optB88-vdW gives HfMoS4 (R3m, rhombohedral) an atomic volume of 20.1 A^3/atom.